Simulation summary

BN (P-6m2), sheet, 2 layers; HSE03 (remark: doubtful); CBM depth below vacuum: 1.0 eV [experimental value: BN (cubic, F-43m): electron affinity -0.3 eV]
SnGeSe2, isolated sheet; HSE06 (remark: doubtful); CBM depth below vacuum: 3.0 eV
wurtzite InN, (10-10) surface plane, 6.2 Å thick film; optB88-vdW; CBM depth below vacuum: 4.6 eV [experimental value: InN (P63mc): electron affinity 5.8 eV (approximate)]
MgTaNbO6 (P-42_1m), (100) surface plane, 9.5 Å thick film; HSE06; CBM depth below vacuum: 4.8 eV
Pb6SeTe5 (P-3m1), (10-10) surface, 11.7 Å film; r²SCAN; CBM depth below vacuum: 4.0 eV
MgSiN2 (R-3m), (11-20) surface plane, 4.2 Å thick film; r²SCAN+rVV10; CBM depth below vacuum: 3.3 eV
BiSbSeTe2 (R3m), sheet, 1 layer; r²SCAN+D3(BJ) (remark: doubtful); CBM depth below vacuum: 4.3 eV
Cd2SeTe (P3m1), (11-20) surface plane, 4.5 Å thick film; HSE06@PBE; CBM depth below vacuum: 3.4 eV
PbSiAs2 (R3m), isolated sheet, 1-layer; r²SCAN+D3(BJ) (remark: doubtful); CBM depth below vacuum: 3.4 eV
Bi2O2Se (I4/mmm), (101) surface, 7.5 Å film; PBE+D3(BJ); CBM depth below vacuum: 3.0 eV
Ba2LaNbO6 (C2/m), (010) surface plane, 9.2 Å thick film; PBEsol; CBM depth below vacuum: 2.6 eV
WRuO4 (P-421m), (001) surface, 17.0 Å film; PBE; CBM depth below vacuum: 5.1 eV
cubic ScN, (001) surface plane, 9.0 Å thick film; PBE; CBM depth below vacuum: 3.4 eV
Cs2SnCl6 (Fm-3m), (111) surface plane, 17.3 Å thick film; rSCAN; CBM depth below vacuum: 3.9 eV
α-cristobalite SiO2 (P41212), (001) surface, 8.8 Å film; PBEsol; CBM depth below vacuum: 4.4 eV [experimental value: SiO2 (amorphous): electron affinity 0.9 eV (298 K)]
SnGeSeTe (P2_1/m), isolated sheet, thickness of 2 layers; HSE06@PBE; CBM depth below vacuum: 3.8 eV
NaBiO2 (C2/c), (001) surface plane, 9.6 Å thick film; revPBE; CBM depth below vacuum: 2.3 eV
KSn2AsBr2 (P-6m2), (11-20) surface plane, 6.3 Å thick film; HSE06; CBM depth below vacuum: 4.0 eV
zinc-blende InSb (F-43m), (110) surface, 7.0 Å film; PBE; CBM depth below vacuum: 4.3 eV [experimental value: electron affinity 4.59 eV (single crystal, (110) face, photoelectric threshold minus gap)]
GeSi2 (P3m1), (11-20) surface, 3.9 Å film, hydrogen-capped; LDA; CBM depth below vacuum: 2.8 eV
Na3Cu2F5 (I4/mmm), (110) surface plane, 9.5 Å thick film; PBEsol; CBM depth below vacuum: 3.4 eV
wurtzite AlN (P6_3mc), (10-10) surface plane, 8.1 Å thick film; HSE06@PBE; CBM depth below vacuum: 2.7 eV [experimental value: AlN (P63mc): electron affinity 1.9 eV]
TiNI, isolated sheet; LDA; CBM depth below vacuum: 5.5 eV
GaAlAs2 (P3m1), (11-20) surface plane, 12.0 Å thick film; r²SCAN; CBM depth below vacuum: 3.9 eV
In2TeSe (P6_3mc), isolated sheet, thickness of 2 layers; r²SCAN+D3(BJ) (remark: doubtful); CBM depth below vacuum: 4.1 eV
InGaO3, (100)-oriented film, ≈13-Å-thick layer with the outermost In substituted by Sc, indices in the ordered crystal's lattice basis; PBEsol; CBM depth below vacuum: 4.1 eV
LiCuHf2Se5 (Cmcm), isolated sheet, thickness of 2 layers; HSE06; CBM depth below vacuum: 4.1 eV
fluorite CdF2 (Fm-3m), (111) surface, 12.5 Å film; PBEsol; CBM depth below vacuum: 5.2 eV [experimental value: CdF2 (fluorite, Fm-3m): electron affinity 4 eV (single crystal, photoemission yield)]
As2Se3, neutral As antisite on the Se site (AsSe) (site 1 of 2) in a sheet, calculated in a cell of 30 atoms; RPBE; CBM depth below vacuum: 4.4 eV
In3Se2S (Cm), isolated sheet, thickness of 2 layers; r²SCAN+D3(BJ) (remark: doubtful); CBM depth below vacuum: 4.5 eV
TaSiC2 (R3m), (11-20) surface plane, 6.4 Å thick film; PBE; CBM depth below vacuum: 4.1 eV
β-Si3N4 (P63/m), (0001) surface, 5.9 Å film; HSEsol; CBM depth below vacuum: 3.5 eV [experimental value: Si3N4 (amorphous): electron affinity 2 eV]